DFT results

compound; symmetry; system; method; remark; N(E) within ~0.4 eV of EF [states/eV per atom]
Sr2NiH5; I4mm; neutral Sr vacancy, 32-atom cell; HSE06; doubtful: a missing or small moment may come from starting with too little spin, or none; 0.167
tetragonal FeLaCN; No. 129; -; r2SCAN; -; 0.392
tetragonal Sn₇CdO₈; No. 99; -; BEEF-vdW; -; 0.136
triclinic Pd₈Si₂S; No. 2; -; PBEsol; doubtful: it relaxed to a cell whose proportions differ from the given one's by over 8%; 0.396
rhombohedral InRh₄Hf₃; No. 166; neutral missing rhodium atom (8-fold site), simulation box of 32 atoms; OFR2; -; 0.632
tetragonal WNbCu₆Te₈; No. 115; neutral copper-on-tellurium antisite defect (next to 3 Cu and 1 W), simulation box of 32 atoms; SG4; -; 0.273
hexagonal Cu₃Ca₂Ge; No. 194; neutral missing calcium atom, simulation box of 36 atoms; r2SCAN; -; 0.362
TiV2Mn; Immm; neutral Mn vacancy, 36-atom cell; LDA; -; 1.094
orthorhombic CrWB; No. 62; -; PBEsol; -; 0.673
delta-Pd2Al3; P-3m1; Si substituting for Pd, 1 in 18; r2SCAN+SOC; -; 0.202
tetragonal Al₃Rh₄Mg; No. 123; -; optB88-vdW; -; 0.183
tetragonal Al₂CuSe₄; No. 121; selenium-site arsenic, 1 of 20 replaced; HSE06; doubtful: this method may have relaxed the cell to another structure than the given one; 0.324